formula & space group & theory & softest optical mode frequency at q = 0 (negative if unstable) [1/cm] \\
\hline
CaZn2Si2 & P63/mmc & DFT (PBEsol) & -55.94 \\